Calculated properties

Ge2N3H (space group Cmc2_1, #36) was studied in r2SCAN+rVV10, where its density equals 4.58 g/cm³ and its cohesive energy equals 4.40 eV/atom.
Within r²SCAN, MgZn(SeCN)4 (space group P1) is found to have a density of 2.64 g/cm³, an energy above competing phases of 352 meV/atom and a cohesive energy of 4.48 eV/atom.
Within r2SCAN+rVV10, PbAcSnF7 (space group R3m, #160) is found to have a density of 7.40 g/cm³, an energy above competing phases of 52 meV/atom and a cohesive energy of 4.98 eV/atom.
Measurements on SbBr3 (phase not stated) find a density of 4.35 g/cm³ (298 K). SbBr3 (space group P6_3/mmc, #194) was studied in r2SCAN+D4, where its density equals 3.89 g/cm³ and its energy above competing phases equals 134 meV/atom.